DD-RSH-CAM predicts that S on Te's site in rhombohedral Bi2Te3 (R-3m) (on the 6c site with 3 Bi + 2 Te neighbours at a mean 3.36 Å) has a distance from the S atom to its nearest neighbour, Bi (charge 0) of 2.76 Å and a displacement of the S atom from the lattice site (charge 0) of 0.48 Å.